Calculated properties

According to MS1, K2VCl3F (Immm) (remark: not the ground state; doubtful) has a mean electron mass of 0.98 m_e.